Calculated properties

[HSE06] InGaAl4Sb4As2 (space group Cm, no. 8): volume = 28 Å³/atom